Computed values

With hybrid DFT (HSE06), we obtain for an N vacancy with added O near the interface of pseudomorphic Al0.25Ga0.75N on GaN(0001) (1.6 Å deep in GaN, interface 1, Ga-face (0001) GaN/Al0.25Ga0.75N) (remark: one site in one model; not checked against measurements) a ΔE_rxn for passivation at EF = (EC + EV)/2 of GaN (molecular O2 reservoir, negative = exothermic) of -5.14 eV and a passivation reaction energy (negative if exothermic) from H2O, releasing H2 (Fermi level at mid-gap of GaN) of -2.53 eV.

Calculations on a regular Si-Si bond with added O near the interface of Si4O5N2 on Si(001) (in the silicon, 1.0 Å away from interface 1) with hybrid DFT (HSE06) (remark: one site in one model; not checked against measurements) yield a reaction energy ΔE for passivation with a reservoir of O2 molecules (Fermi level in the middle of the silicon band gap, negative when exothermic) of -4.55 eV and a passivation reaction energy (negative if exothermic) from H2O, releasing H2 (Fermi level at mid-gap of Si) of -1.94 eV.

Calculations on a Si dangling bond (backed by three Si, a model of the Pb1 centre) with added O near the interface of SiO2 on Si(001) (in the silicon, 0.7 Å away from interface 2) with HISS (remark: one site in one model; the site was built around H, so may be tight; a lower structure may be missing; the passivant also bonds to other atoms; the defect moves or rebonds away from this site; a nearby site is lower; not checked against measurements) yield a reaction energy ΔE for passivation with a reservoir of O2 molecules (Fermi level in the middle of the silicon band gap, negative when exothermic) of -3.17 eV and a passivation reaction energy (negative if exothermic) from H2O, releasing H2 (Fermi level at mid-gap of Si) of -0.42 eV.

With HISS, we obtain for a Si dangling bond (backed by three O) with added O near the interface of SiO2 on the polar faces of 4H-SiC (a-SiO2, 4.6 Å from interface 1 with the Si-terminated (0001) face of 4H-SiC) (remark: one site in one model; the site was built around H, so may be tight; a lower structure may be missing; the passivant also bonds to other atoms; not checked against measurements) a passivation energy (negative if exothermic) relative to molecular O2, for EF at the 4H-SiC mid-gap of -2.79 eV and a passivation reaction energy (negative if exothermic) from H2O, releasing H2 (Fermi level at mid-gap of 4H-SiC) of -0.03 eV.

Calculations on a trivalent silicon center (three Si-Si back bonds) plus added oxygen near the (001) Si/HfO2 boundary (in the silicon, 0.6 Å away from interface 1 with HfO2, top (001) face) with hybrid DFT (HSE06) (remark: one site in one model; the site was built around H, so may be tight; a lower structure may be missing; the passivant also bonds to other atoms; not checked against measurements) yield a reaction energy ΔE for passivation with a reservoir of O2 molecules (Fermi level in the middle of the silicon band gap, negative when exothermic) of -3.28 eV and a passivation reaction energy (negative if exothermic) from H2O, releasing H2 (Fermi level at mid-gap of Si) of -0.67 eV.

With hybrid DFT (HSE06), we obtain for an N vacancy with added O near the interface of SiO2 on the polar faces of GaN (1.3 Å deep in GaN, interface 1, Ga-face (0001) GaN/SiO2) (remark: one site in one model; the defect moves or rebonds away from this site; includes a wider rearrangement of the stack; its rebonding leaves an atom further out short of a bond; not checked against measurements) a ΔE_rxn for passivation at EF = (EC + EV)/2 of GaN (molecular O2 reservoir, negative = exothermic) of -3.87 eV and a passivation reaction energy (negative if exothermic) from H2O, releasing H2 (Fermi level at mid-gap of GaN) of -1.25 eV.